MnVN2 (R-3m), -3% uniaxial strain along [11-20], other dimensions held | GGA-PBE | density of states N(E) averaged over approximately E$_{F}$ ± 0.2 eV: 0.696 states/eV per atom | ⟨v$_{F}$⟩: 3.612 10⁵ m/s | spin polarisation in the vicinity of the Fermi level: 7.13 % | max. atomic spin moment m$_{s}$: 2.477 Bohr magnetons | energy difference ΔE with respect to the unstrained lattice: 11.74 meV atom⁻¹ | uniaxial stress (tension positive): -14.61 GPa
ordered Hf$_{0.25}$Ti$_{0.75}$Si (Pm), +1% axial strain in the [010] direction | revPBE | density of states N(E) averaged over approximately E$_{F}$ ± 0.2 eV: 0.306 states/eV per atom | energy difference ΔE with respect to the unstrained lattice: 0.866 meV atom⁻¹ | uniaxial stress (tension positive): 1.857 GPa
intermetallic Ti$_{2}$CuAl$_{3}$ (Cm), biaxial ε$_{∥}$ = +1.5%, (010) plane | GGA-PBEsol | density of states N(E) averaged over approximately E$_{F}$ ± 0.2 eV: 0.750 states/eV per atom
intermetallic Ag$_{2}$Cu$_{3}$InSn$_{2}$ (Pm), biaxial ε$_{∥}$ = +1%, (100) plane | GGA-PBE | density of states N(E) averaged over approximately E$_{F}$ ± 0.2 eV: 0.352 states/eV per atom | energy difference ΔE with respect to the unstrained lattice: 0.918 meV atom⁻¹ | mean in-plane stress (negative in compression): 0.880 GPa
V3Pt (Pm-3n), on the lattice of Ti3Pt | GGA-PBEsol | density of states N(E) averaged over approximately E$_{F}$ ± 0.2 eV: 1.618 states/eV per atom | max. atomic spin moment m$_{s}$: 0.000 Bohr magnetons
intermetallic Mn$_{2}$IrCo (C2/m), at 7.5 GPa | r²SCAN (remark: not the ground state) | density of states N(E) averaged over approximately E$_{F}$ ± 0.2 eV: 1.134 states/eV per atom | ⟨v$_{F}$⟩: 3.005 10⁵ m/s | spin polarisation in the vicinity of the Fermi level: 8.28 % | max. atomic spin moment m$_{s}$: 1.823 Bohr magnetons
cadmium rhodium mercury silicide (Cd$_{4}$Rh$_{2}$HgSi) (R3m) | GGA-PBE | density of states N(E) averaged over approximately E$_{F}$ ± 0.2 eV: 0.377 states/eV per atom
ZrSe$_{3}$ (zirconium triselenide) (P2$_{1}$/m) | LDA | density of states N(E) averaged over approximately E$_{F}$ ± 0.2 eV: 0.188 states/eV per atom
1T'-tantalum ditelluride (C2/m) | PBE+D3(BJ) | density of states N(E) averaged over approximately E$_{F}$ ± 0.2 eV: 0.355 states/eV per atom
intermetallic TiMo$_{5}$ (P4/mmm) | r²SCAN (remark: doubtful: the k-mesh, or the interpolation on it, may be too coarse) | density of states N(E) averaged over approximately E$_{F}$ ± 0.2 eV: 0.483 states/eV per atom
TiSi (titanium monosilicide) (Cmmm), biaxial ε$_{∥}$ = +4.5%, (001) plane | PW91 | density of states N(E) averaged over approximately E$_{F}$ ± 0.2 eV: 0.673 states/eV per atom
ordered Hf$_{0.25}$Zr$_{0.75}$C (Pm$\bar{3}$m) | PW91 | density of states N(E) averaged over approximately E$_{F}$ ± 0.2 eV: 0.131 states/eV per atom
Br2 Mo1 N2 W1 (P$\bar{6}$m2) | rev-vdW-DF2 | density of states N(E) averaged over approximately E$_{F}$ ± 0.2 eV: 0.878 states/eV per atom
nickel antimonide (Ni$_{3}$Sb) (R$\bar{3}$m), using the Ni$_{3}$Ru cell parameters | GGA-PBE | density of states N(E) averaged over approximately E$_{F}$ ± 0.2 eV: 1.298 states/eV per atom | ⟨v$_{F}$⟩: 2.379 10⁵ m/s | spin polarisation in the vicinity of the Fermi level: -51.69 % | max. atomic spin moment m$_{s}$: 0.523 Bohr magnetons
ZrTe$_{2}$ (zirconium ditelluride) (P$\bar{3}$m1), biaxial ε$_{∥}$ = +1%, (0001) plane | r2SCAN+rVV10 | density of states N(E) averaged over approximately E$_{F}$ ± 0.2 eV: 0.266 states/eV per atom | ⟨v$_{F}$⟩: 4.956 10⁵ m/s
rhenium boride (Re$_{3}$B) (Cmcm), at 20 GPa | LAK | density of states N(E) averaged over approximately E$_{F}$ ± 0.2 eV: 0.494 states/eV per atom